DFT results

Within r²SCAN + T-matrix and Boltzmann transport, a P dopant on a Be site (P_Be) in bromellite (BeO) (defect charge +1, concentration 1e20 cm⁻³, carrier-phonon scattering not included) (remark: this method missed its lab check on dopants that give free carriers; the defect's scattering is probably a little low) is found to have a κ_L (⊥ c, 300 K) of 112 W m-1 K-1 and a κ_L ∥ c at 300 K of 118 W m-1 K-1.